DFT results

Compound & Symmetry & Method & Computed band gap [eV] \\
\hline
B$_{3}$NO$_{6}$ & No. 5 & HSE06 & 2.91 \\
CrFeLaMnN$_{4}$ & No. 129 & r²SCAN & 0.00 \\
In$_{2}$O$_{5}$Ru & No. 12 & r²SCAN & 0.71 \\
Mg$_{4}$Si$_{2}$O$_{7}$(OH)$_{2}$·H$_{2}$O & No. 8 & HSE06 & 6.19 \\
InNi$_{2}$Sb$_{3}$ & No. 6 & r²SCAN+rVV10 & 0.00 \\
In3AsS6 & P-1 & r²SCAN+rVV10 & 0.99 \\
Ir2O3 & Pn-3m & r²SCAN & 0.77 \\
F$_{6}$S$_{2}$Sb & No. 14 & r²SCAN+rVV10 & 2.58 \\